Simulation summary

crystal  system  theory  remark  result
interstitial C defect in the near-interface region of an Al2O3/4H-SiC(0001) stack  0.7 Å into the amorphous Al2O3 from interface 1, the Si face, (0001), of 4H-SiC against Al2O3, bonded to 1 C + 3 Si at charge +2, bonded to 4 Si at charge -2  HISS  one site in one model; a metastable level in HSE06; includes a wider rearrangement of the stack; the defect moves or rebonds away from this site; not converged with the cell's size; the same calculation in HSE06 missed its lab check  transition level above valence band of 4H-SiC (0/-1) 2.41 eV; transition level above valence band of 4H-SiC (-1/-2) 1.37 eV
a regular C-C bond with added NH near the interface of SiO2 on the polar faces of 4H-SiC (model 4)  1.1 Å into the 4H-SiC from interface 1, the Si face, (0001), of 4H-SiC against SiO2  r²SCAN  one site in one model; a lower structure may be missing; the defect moves or rebonds away from this site; its depth differs with its charge; the same calculation in HSE06 missed its lab check  transition level above valence band of 4H-SiC (+1/0) 0.33 eV